Computed values

Compound; Space group; System; Theory; Remark; ħω of O (softer of two modes perpendicular to the path, fixed host) [meV]; Higher O vibrational frequency ħω normal to the jump path in a rigid host lattice [meV]
VC; Fm-3m; O migration by the interstitial mechanism, at rest O takes a site of C and pushes that atom out, at the highest saddle for diffusion in three dimensions, O next to 4 C and 4 V; r2SCAN meta-GGA; run without spin, though r2SCAN would give the crystal moments; 72; 72
NiSi; Pnma, No. 62; migration of the O interstitial, at the top of the highest barrier on the 3D diffusion pathway, 1 Si and 2 Ni neighboring O; r2SCAN meta-GGA; -; 44; 70